r²SCAN predicts that inverse perovskite Ca3SnO has a polycrystalline Poisson's ratio ν (Hill average) of 0.169, a longitudinal sound speed in the polycrystalline material of 5.856 km s⁻¹, a transverse acoustic velocity vT in polycrystalline form of 3.697 km s⁻¹ and a Debye temperature (elastic) of 429.1 K.